Within r2SCAN+rVV10, tetragonal TiMo₂SiN₂ in P4mm is found to have a density of states within about 0.2 eV of the Fermi level of 0.839 states/eV per atom.

hexagonal Ti₄InO₃ in P6₃/mmc (at the lattice parameters of Ti₄InN₃) was studied in SCAN, where its theoretical band gap equals 0.00 eV.

monoclinic TlZnI₃ in C2/m was studied in GW (G0W0 from r2SCAN), where its theoretical band gap equals 4.44 eV.

Within DFT-PBEsol, monoclinic Al₃Cu₂Co₂ in C2/m is found to have a volume of 12.2 Å³ per atom.

AlSiO3 in P-31m (-2% uniaxial strain along [1-100]) was studied in DFT-r2SCAN, where its volume equals 10.6 Å³ per atom.

Within DFT (LDA), hexagonal FeCoPt in P6₃/mmc (at 6 gigapascals) is found to have a density of states within about 0.2 eV of the Fermi level of 0.672 states/eV per atom, a spin polarisation near the Fermi level of -37.49 %, a largest spin moment on one atom of 2.600 μB and an orbital moment of the most magnetic element of 0.069 μB.

Within BEEF-vdW, tetragonal Fe₅Co₂Pt₂Ni in P4mm is found to have a density of states within about 0.2 eV of the Fermi level of 0.801 states/eV per atom, a spin polarisation near the Fermi level of -59.20 % and a largest spin moment on one atom of 2.888 μB.

Within PET-OMat-S (machine-learned potential), orthorhombic Zr₃Al₄ in Immm (remark: without LO-TO splitting) is found to have a highest zone-center phonon of 419 cm⁻¹.

Within DFT-HSE06, orthorhombic Hf₂Zn₃Si in Fmmm is found to have a density of states within about 0.4 eV of the Fermi level of 0.252 states/eV per atom.

Within DFT-r2SCAN, TiTaO4 in I-4m2 is found to have a magnetic moment of 0.14 μB per atom.

triclinic La₄BiAs₂Te in P1̄ was studied in PET-OMat-S (machine-learned potential), where its transverse speed of sound in a polycrystal equals 2.147 km/s and its elastic Debye temperature equals 222.9 K.

orthorhombic ScTiO₃ in Pmn2₁ was studied in evGW@r2SCAN, where its theoretical band gap equals 0.67 eV.

orthorhombic Mg₃HfTi₂Ag₆ in Cmmm (-2% uniaxial deformation along [100]) was studied in DFT-r2SCAN, where its magnetic moment equals 0.28 μB per atom.

Within r2SCAN-L, trigonal TaMoCN in P3m1 (6% unlike-species pairs, P3m1 ordering) (remark: doubtful: it includes the strain energy of another functional's geometry) is found to have an energy relative to the P3m1 order with 12% unlike pairs of 11.48 meV/atom.

Within DFT-PBEsol, Ag2SnBiTe4 in Imma (Imma order with 46% unlike pairs) is found to have a density of states within about 0.4 eV of the Fermi level of 0.326 states/eV per atom and an energy relative to the P2/m order of 2.009 meV/atom.

Within rVV10, InBiSe2 in R3m (remark: doubtful: the gap is so narrow that the bands may be inverted) is found to have a hole mass (harmonic mean over directions) of 0.127 m_e.